DFT results

## Fe3Zn (space group No. 221)
GGA-PBEsol results
phonon-limited resistivity along the most conductive direction at 300 K: 13.57 μΩ-cm
average current spin polarisation with electron–phonon scattering alone: 49 %
abs(mean current spin polarization), e–ph scattering only: 49 %
largest phonon-limited transport spin polarisation along any direction: 49 %

## Os2PtSc2Ta2 (space group No. 139)
GGA-PBEsol results
phonon-limited resistivity along the most conductive direction at 300 K: 12.44 μΩ-cm
maximum-to-minimum directional resistivity ratio: 3.03
line resistivity at 8 nm linewidth and 300 K (square cross-section): 23.0 μΩ-cm

## Fe2NNi6 (space group No. 225)
GGA-PBEsol results
phonon-limited resistivity along the most conductive direction at 300 K: 45.71 μΩ-cm
average current spin polarisation with electron–phonon scattering alone: 81 %
abs(mean current spin polarization), e–ph scattering only: 81 %
largest phonon-limited transport spin polarisation along any direction: 81 %